DFT results

1. CuSe (space group Fm-3m): TPSS (remark: doubtful: it includes the strain energy of another functional's geometry) ΔE relative to P63/mmc -5.22 meV per atom
2. BN (space group P-6m2): DFT-LDA (remark: doubtful: it includes the strain energy of another functional's geometry) ΔE relative to P63/mmc -2.18 meV per atom
3. rock-salt ZnS: DFT-LDA (remark: doubtful: it includes the strain energy of another functional's geometry) ΔE relative to P63/mmc -0.57 meV per atom
4. BaCO$_{3}$ (space group R3m): PBE+D3 (remark: doubtful: it includes the strain energy of another functional's geometry) ΔE relative to P63/mmc -72.77 meV per atom